Computed values

With r2SCAN+D3(BJ), we obtain for C<sub>7</sub>H<sub>7</sub>NO<sub>2</sub>S<sub>4</sub> in P2<sub>1</sub>/c (remark: doubtful) a hole eff. mass (directional harmonic avg.) of 4.582 m_e.
With GFN1-xTB (tight binding), we obtain for B6P5As in Cm (+2.25% shear strain between [001] and [010]) a computed min. direct gap of 2.200 eV.
With r²SCAN, we obtain for Ti<sub>3</sub>ZrBi<sub>2</sub>P<sub>2</sub> in P-6m2 (10 GPa) an a-axis lattice constant of 3.626 angstrom, a cell length c of 25.51 angstrom, a crystal density of 8.172 g/cm^3, a mean nearest-neighbour (NN) spacing of 2.534 angstrom, a shortest center-to-vertex distance in the Bi coordination polyhedron of 2.827 angstrom and a longest center-to-vertex distance in the Bi coordination polyhedron of 2.945 angstrom.
With PBEsol, we obtain for Zn<sub>3</sub>Ga<sub>2</sub>Se<sub>6</sub> in R3 an electron band mass of 0.13 m_e.
With r2SCAN+D3(BJ), we obtain for AsN<sub>2</sub>F<sub>5</sub> in Immm (remark: doubtful) a hole eff. mass (directional harmonic avg.) of 4.159 m_e.
Calculations on Ti<sub>4</sub>FeAl<sub>5</sub> in P4/mmm (using the Mn<sub>4</sub>FeAl<sub>5</sub> cell parameters) with PBEsol yield a mean nearest-neighbour (NN) spacing of 2.508 angstrom and a first-shell ⟨d⟩ at the Ti site of 2.694 angstrom.
Calculations on HfTi<sub>3</sub>C<sub>2</sub>N<sub>2</sub> in Pmmm ((001) in-plane biaxial strain of +1%) with r²SCAN yield an a-axis lattice constant of 3.130 angstrom, a cell parameter along the b axis of 4.386 angstrom, a cell length c of 6.179 angstrom, a crystal density of 7.323 g/cm^3, a mean nearest-neighbour (NN) spacing of 2.165 angstrom and a shortest center-to-vertex distance in the C coordination polyhedron of 2.161 angstrom.
With PBEsol, we obtain for La<sub>2</sub>YO<sub>2</sub> in I4/mmm a density of states within about 0.2 eV of the Fermi energy of 1.459 states/eV per atom.
Calculations on LaAuCu<sub>4</sub> in F-43m with PBEsol (remark: doubtful) yield a density of states within about 0.2 eV of the Fermi energy of 0.489 states/eV per atom.
Calculations on KCNTe in Pbcm with r2SCAN+rVV10 (remark: doubtful: it includes the strain energy of another functional's geometry) yield a ΔH<sub>f</sub> of -0.29 eV atom⁻¹.
With LAK, we obtain for SnGe<sub>4</sub>Se<sub>5</sub> in Immm (remark: doubtful: it includes the strain energy of another functional's geometry) a ΔH<sub>f</sub> of -0.05 eV atom⁻¹.
With HISS, we obtain for MnPt<sub>2</sub>Co<sub>3</sub> in C2/m (ε = +1.5% along [010], all other strain components zero) a density of states within about 0.2 eV of the Fermi energy of 0.205 states/eV per atom, a spin polarisation near the Fermi level of -13.08 % and a maximum site-projected spin moment of 4.176 Bohr magnetons.